Compound  Symmetry  System  Theory  Remark  Result  experimental value
ScAl3O6  P-3m1  -  MACE-MPA-0 (machine-learned potential)  -  bulk modulus K 196 GPa  -
ordered Ba₀.₅Sr₀.₅ZrO₃  No. 38  -  SevenNet-0+D3(BJ) (machine-learned potential)  -  energy difference ΔE with respect to the Fm3̄m phase -3.88 meV atom⁻¹  -
CuTe₂I  -  nanosheet  DFT (PBEsol)  -  wavenumber of the lowest-lying optical phonon at the Brillouin zone centre (negative if imaginary) 35.29 cm-1  -
Co₃NiSi₄ (cobalt nickel silicide)  No. 4  +3% biaxial strain in the (100) plane  DFT (PBE)  -  energy relative to the unstrained structure 20.23 meV atom⁻¹; mean in-plane normal stress in the tension-positive convention 9.474 GPa  -
La₂CdTiO₆ (lanthanum cadmium titanium oxide)  No. 225  -  DFT (PBE)  doubtful: it includes the strain energy of another functional's geometry  E_form -2.64 eV per atom  -
Li₄Fe₃NiO₈ (lithium iron nickel oxide)  No. 166  -  DFT (PBEsol)  -  largest atomic spin magnetic moment 1.205 μB  -
rutile SnO₂  No. 136  -  DFT-LDA  -  calculated bandgap 1.13 eV  band gap = 3.5 eV (approximate)
ordered GaTe₀.₁₂₅Se₀.₈₇₅  No. 156  -0.8% biaxial strain in the (0001) plane  PBE+D3(BJ)  -  calculated bandgap 0.57 eV  -
GaAl  R-3m  -  PET-OMat-S (machine-learned potential)  -  V/N 17.5 Å^3/atom  -
Rb₅AgTe₃ (rubidium silver telluride)  No. 189  at 4 GPa  MACE-MPA-0 (machine-learned potential)  -  V/N 37.1 Å^3/atom  -
B2 RuAl  No. 221  -3% uniaxial strain along [001]  DFT (PBEsol)  -  wavenumber of the lowest-lying optical phonon at the Brillouin zone centre (negative if imaginary) 323.1 cm-1  -
ordered Mg₀.₅Zn₀.₅O  No. 156  -2.25% uniaxial strain along [11-20]  PET-OMAD-S (machine-learned potential)  -  energy relative to the unstrained structure 2.295 meV atom⁻¹; σ_uniaxial (tensile > 0) -2.804 GPa  -
SnSSe  P-3m1  -  vdW-DF-cx  -  V/N 24.8 Å^3/atom  -
Eu-Ga-Al compound Eu₃Ga₂Al₃  No. 194  -  PBE+U  -  E_form -0.41 eV per atom  -
CuInPI  No. 24  +1.5% biaxial strain in the (100) plane  DFT (PBEsol)  -  a 5.635 Å; b-axis lattice constant 6.100 Å; cell length c 12.37 Å; crystallographic density Dx 5.253 g/cm3; mean NN distance 2.426 Å; smallest first-neighbour distance of iodine 2.743 Å  -
AlB2-type HfB2  P6/mmm  +1.5% uniaxial strain along [0001]  DFT (r2SCAN)  without LO-TO splitting  highest-frequency Γ mode without LO–TO splitting 828 cm-1  -